DFT results

compound	system	method	remark	reorganisation energy λ for q = -1, starting at the q = -2 equilibrium geometry [eV]	Huang–Rhys factor S for relaxation in charge state -1 from the geometry of charge state -2	accepting-mode phonon energy ħΩ for charge state -1, along the -1/-2 configuration coordinate [meV]	reorganisation energy λ for q = -2, starting at the q = -1 equilibrium geometry [eV]	Huang–Rhys factor S for relaxation in charge state -2 from the geometry of charge state -1	accepting-mode phonon energy ħΩ for charge state -2, along the -1/-2 configuration coordinate [meV]
m-hafnium dioxide	vacancy–Si defect pair (VO–SiHf), O site with Hf coordination number 3 and average bond distance 2.08 Å, supercell moment 1 μB for charge -1, 0 μB for charge -2	HISS	such values missed their lab check	0.88	24	29	0.82	23	28